Simulation summary

Q: What does harmonic transition-state theory on rev-vdW-DF2 give for the reaction CCCHCHO* → CHCHCC* + O* on Rh(100) (remark: this method missed its lab check on barriers)?
A: The lg(k_fwd/s⁻¹) at 200 °C is 0.3, the lg(k_fwd/s⁻¹) at 300 °C is 2.5, the lg(k_fwd/s⁻¹) at 400 °C is 4.0 and the 300 °C reverse rate constant per site at unit coverages, log10(k/s⁻¹) is 0.4.